| Formula | Space group | Functional | Static dielectric constant |
|---|---|---|---|
| Sr2SiCN4 | C2/m | DFT (PBEsol) | 9.0 |